Cs2NaAlCl6 (space group Fm-3m, #225) was studied in PBE+D3(BJ), where its theoretical bandgap equals 4.11 eV.
orthorhombic ZnGeN2 (space group Pna2_1, #33) (under biaxial strain of +2% in the (001) plane) was studied in LDA, where its theoretical bandgap equals 1.52 eV. As measured, ZnGeN2 (Pna21) has a band gap of 3.4 eV (vapor-liquid-solid grown, photoluminescence).
Within HSE06@PBE, MgZnSe2 (space group P3m1, #156) (under biaxial strain of +0.8% in the (0001) plane) is found to have a theoretical bandgap of 2.60 eV.
Within r²SCAN, RbAuSe (space group Cmcm) (+1.6% biaxial strain in the (100) plane) is found to have a theoretical bandgap of 2.11 eV.
Within HSE06@PBE, a two-dimensional crystal of W3MoS8 (in-plane uniaxial ε = -1%, ⊥ shortest lattice translation) is found to have a theoretical bandgap of 2.41 eV.
Within r2SCAN+D3(BJ), K4SnS4 (space group P-43m, #215) is found to have a theoretical bandgap of 2.20 eV.
Si3CGe2 (space group P3m1, #156) (under biaxial strain of +3% in the (0001) plane) was studied in revPBE, where its theoretical bandgap equals 0.00 eV.
Within r2SCAN+D3(BJ), Cu2InAlO4 (space group P-3m1) is found to have a theoretical bandgap of 0.87 eV.